Simulation summary

TaNb2SiGe (Pmc2_1, orthorhombic), 4/4 SL by r2SCAN => density 9.598 g/cm3, mean nearest-neighbour distance 2.564 Å, lattice parameter a 3.524 Å, unit-cell parameter b 13.55 Å, c-axis length 6.774 Å, average nearest-neighbor distance around Si (CN = 9) 2.623 Å
TaNbCo4 (F-43m), 1 + 1 superlattice by PBEsol => density 11.58 g/cm3, mean nearest-neighbour distance 2.478 Å, lattice parameter a 6.636 Å, average nearest-neighbor distance around Ta (CN = 16) 2.781 Å, average nearest-neighbor distance around Nb (CN = 16) 2.782 Å
Ti2TaWMo2Co2 (Pmm2), 2 + 2 superlattice by PBEsol => density 11.04 g/cm3, mean nearest-neighbour distance 2.640 Å, lattice parameter a 3.155 Å, unit-cell parameter b 4.263 Å, c-axis length 17.24 Å, average nearest-neighbor distance around W (CN = 14) 2.826 Å
MnNiSeS (Pmm2, orthorhombic), 3/3 SL by r²SCAN+rVV10 => density 5.449 g/cm3, mean nearest-neighbour distance 2.232 Å, lattice parameter a 3.602 Å, unit-cell parameter b 3.610 Å, c-axis length 15.79 Å, average nearest-neighbor distance around S (CN = 4) 2.182 Å
Cs2MoI3Br3 (P-3m1, trigonal), 2/2 SL by r2SCAN => density 4.599 g/cm3, mean nearest-neighbour distance 2.936 Å, lattice parameter a 7.913 Å, c-axis length 13.08 Å, nearest-neighbor distance averaged over Br atoms 2.568 Å, nearest-neighbor distance averaged over I atoms 2.768 Å
BaCaHg2Ge2 (P-3m1, trigonal), 1/1 SL by r2SCAN => density 7.421 g/cm3, mean nearest-neighbour distance 2.915 Å, lattice parameter a 4.632 Å, c-axis length 8.719 Å, average nearest-neighbor distance around Ba (CN = 12) 3.602 Å, average nearest-neighbor distance around Ca (CN = 12) 3.311 Å
VWIr4 (P2/c, monoclinic), 2/2 SL by r2SCAN => density 19.48 g/cm3, mean nearest-neighbour distance 2.647 Å, lattice parameter a 6.512 Å, unit-cell parameter b 5.469 Å, c-axis length 9.927 Å, β (conventional cell) 104.5 °
Ta6GaPt (Pm-3, cubic) by r2SCAN => density 16.23 g/cm3, mean nearest-neighbour distance 2.649 Å, lattice parameter a 5.169 Å, average nearest-neighbor distance around Ta (CN = 14) 3.004 Å
IrNi3 (Imm2, orthorhombic) by r2SCAN => density 13.13 g/cm3, mean nearest-neighbour distance 2.521 Å, lattice parameter a 2.588 Å, unit-cell parameter b 8.237 Å, c-axis length 4.370 Å, average nearest-neighbor distance around Ni (CN = 12) 2.544 Å
Nb5RuSi2 (P-4m2, tetragonal) by r2SCAN => density 8.138 g/cm3, mean nearest-neighbour distance 2.579 Å, lattice parameter a 5.030 Å, c-axis length 5.014 Å, average nearest-neighbor distance around Si (CN = 12) 2.809 Å
LaRh2Si2O (I4/mmm, tetragonal) by r2SCAN => density 7.219 g/cm3, mean nearest-neighbour distance 2.131 Å, lattice parameter a 4.066 Å, c-axis length 11.60 Å
Ti2Co4CuRh (P4/mmm, tetragonal), 1/1 SL by PBEsol => density 8.892 g/cm3, mean nearest-neighbour distance 2.512 Å, lattice parameter a 3.638 Å, c-axis length 7.025 Å, average nearest-neighbor distance around Cu (CN = 12) 2.520 Å, average nearest-neighbor distance around Rh (CN = 12) 2.566 Å
Y6PdPtZn4 (Pmmm, orthorhombic), 1/1 SL by r2SCAN => density 6.863 g/cm3, mean nearest-neighbour distance 3.035 Å, lattice parameter a 3.549 Å, unit-cell parameter b 7.101 Å, c-axis length 10.53 Å, average nearest-neighbor distance around Pd (CN = 8) 3.038 Å
Co2CuPtNi2Si6 (Pc, monoclinic), 2/2 SL by r2SCAN => density 6.944 g/cm3, mean nearest-neighbour distance 2.291 Å, lattice parameter a 6.817 Å, unit-cell parameter b 7.533 Å, c-axis length 6.494 Å, β (conventional cell) 108.2 °
Ti4CO2N (P4/mmm, tetragonal), 2/2 SL by r2SCAN => density 5.307 g/cm3, mean nearest-neighbour distance 2.127 Å, lattice parameter a 3.022 Å, c-axis length 17.10 Å, average nearest-neighbor distance around C (CN = 6) 2.136 Å, average nearest-neighbor distance around N (CN = 6) 2.137 Å
Ba2H2O2BrCl (P3m1, trigonal), 1/1 SL by HSE06 => density 3.839 g/cm3, mean nearest-neighbour distance 1.913 Å, lattice parameter a 4.459 Å, c-axis length 10.65 Å, average nearest-neighbor distance around Br (CN = 13) 3.487 Å, average nearest-neighbor distance around Cl (CN = 13) 3.368 Å
Fe4RbKSe4 (P4/mmm, tetragonal), 1/1 SL by PBEsol => density 5.428 g/cm3, mean nearest-neighbour distance 2.627 Å, lattice parameter a 3.697 Å, c-axis length 14.86 Å, average nearest-neighbor distance around K (CN = 20) 3.701 Å, average nearest-neighbor distance around Rb (CN = 20) 3.788 Å
Zr2Mn2GaGeC2 (P-6m2, hexagonal), 1/1 SL by PBEsol => density 7.080 g/cm3, mean nearest-neighbour distance 2.249 Å, lattice parameter a 3.155 Å, c-axis length 12.48 Å, average nearest-neighbor distance around Ga (CN = 6) 2.942 Å, average nearest-neighbor distance around Ge (CN = 6) 2.542 Å
Ag2Sb2TeSe (Pmc2_1, orthorhombic), 1/1 SL by r2SCAN => density 5.885 g/cm3, mean nearest-neighbour distance 2.669 Å, lattice parameter a 4.446 Å, unit-cell parameter b 6.435 Å, c-axis length 13.13 Å, average nearest-neighbor distance around Te (CN = 4) 2.778 Å
Cr2Ir2CoNi (P-1, triclinic), 2/2 SL by r2SCAN => density 14.06 g/cm3, mean nearest-neighbour distance 2.496 Å, lattice parameter a 4.456 Å, unit-cell parameter b 4.478 Å, c-axis length 8.266 Å, average nearest-neighbor distance around Ni (CN = 12) 2.565 Å
SrEu2Bi2 (P-3m1, trigonal) by PBEsol => density 7.342 g/cm3, mean nearest-neighbour distance 3.325 Å, lattice parameter a 5.587 Å, c-axis length 6.774 Å, average nearest-neighbor distance around Eu (CN = 11) 3.696 Å
ZrTiTaVN2 (Pma2, orthorhombic), 2/2 SL by r2SCAN => density 8.616 g/cm3, mean nearest-neighbour distance 2.071 Å, lattice parameter a 4.537 Å, unit-cell parameter b 9.019 Å, c-axis length 7.516 Å, average nearest-neighbor distance around Ti (CN = 5) 2.195 Å
Sc2NiPd (P4/mmm, tetragonal), 1/1 SL by PBEsol => density 6.471 g/cm3, mean nearest-neighbour distance 2.750 Å, lattice parameter a 3.168 Å, c-axis length 6.521 Å, average nearest-neighbor distance around Pd (CN = 8) 2.814 Å, average nearest-neighbor distance around Ni (CN = 8) 2.728 Å
FeCoRuGe (P3m1), 3 + 3 superlattice by r2SCAN => density 9.590 g/cm3, mean nearest-neighbour distance 2.476 Å, lattice parameter a 4.131 Å, c-axis length 10.14 Å, average nearest-neighbor distance around Co (CN = 8) 2.508 Å, average nearest-neighbor distance around Ru (CN = 8) 2.555 Å